First-principles data

H interstitial near the o-HfO$_{2}$(100)/a-SiO$_{2}$ interface, z = 1.9 Å into a-SiO$_{2}$ (z = 0 at interface 1), nearest bonded atoms 1 O at q = +1 and 1 Si at q = -1 by TASK (remark: one site in one model; its depth differs with its charge; the same calculation in HSE06 missed its lab check) => trap energy above the o-HfO$_{2}$ valence band maximum, +1/-1 transition 3.51 eV